DFT results

We ran RPBE on the Σ9 (221) symmetric tilt boundary about [1-10] in fcc Cu, with Bi on a Cu site (1 Bi/(0.39 nm² GB), tension ⊥ GB, T = 0 K, fixed lateral cell, 80-site bicrystal, min. width 5.1 Å, GB–GB distance 12 Å, ε vs. clean bicrystal length, tension > 0) and found that its σ_nn(ε = 14.25%) is 6.4 GPa and its σ_nn(ε = 15%) is 6.5 GPa.